## interfacial N in the Ru(0001)/Ti-TiN(111) coincidence interface (Ti-terminated TiN), most stable site, one solute atom per 1.01 nm², matched at 16:13 surface cells, rotated by 13.9°, TiN strained by 0.3% and 0.3%
r²SCAN results
remark: an idealized interface, with no sites tried inside the TiN
r<sub>min</sub>(N–Ru) measured from the solute: 1.94 angstrom
r<sub>min</sub>(N–Ti) measured from the solute: 2.01 angstrom
QTAIM charge of the N solute: -1.41 e
Voronoi atomic volume of segregated N: 8.6 Å³